First-principles data

Compound	Case	Functional	Remark	Total energy minus that of the AbBcA BaCcB-stacked structure [meV per unit cell]	Interlayer spacing d (between the facing atomic planes) [Å]
bilayer of α-In2Se3 (fourfold side up) on α-In2Se3 (fourfold side down) midway between AbBcA BaCcB and AbBcA CbAaC stacking	biaxial strain ε = +1%, site order: bottom to top, uppercase = anion	DFT (LDA)	not checked against measurements	27.11	2.909